First-principles data

## V-substituted Si3Ge (P-4m2, 2.08% of Si atoms replaced, dopant density 7.5×10²⁰ cm⁻³), ordered alloy, periodic neutral dopants, site beside 2 Si and 2 Ge, undoped r2SCAN lattice, site symmetry mm2, no SOC
HSE06 on r2SCAN geometries results
remark: not checked against measurements; another form is close in energy, and other methods may prefer it
share of the conduction band edge on V: 1.8 %
spin splitting of the conduction band edge (minority minus majority): 0.000 eV

## 4H-SiC (P63mc) with a substitutional V concentration of 3.0×10²¹/cm³ (6.25% of Si lattice sites), periodic array of neutral dopants, site beside 4 C (quasi-cubic), at the undoped r2SCAN lattice, no spin-orbit coupling
r²SCAN results
remark: not checked against measurements
share of the conduction band edge on V: 22 %
spin splitting of the conduction band edge (minority minus majority): -0.013 eV